DFT results

[PBEsol] 3C-SiC in F-43m, Nᵢ center, charge +1, 2 unpaired electrons (remark: from a small supercell, whose images affect the defect strongly): minimum principal value of the onsite force-constant tensor Φii of the nitrogen atom = 6.8 eV/Å², N self-force constant in the principal direction of intermediate stiffness = 28.7 eV/Å², on-site IFC of N (stiffest axis) = 50.9 eV/Å²